Calculated properties

Calculations on LiSn2VO6 (P21/c) with r2SCAN+U yield a net magnetic moment of 0.00 μB/atom.

Calculations on Nb2RuIr3 (Cmmm) with r²SCAN yield a net magnetic moment of 0.00 μB/atom.

Calculations on Ba2Zn6Ge3 (P-62m) with r²SCAN yield a net magnetic moment of 0.00 μB/atom.

Calculations on Sc₄As₃Se (R3̄m, no. 166) with r²SCAN yield a net magnetic moment of 0.00 μB/atom.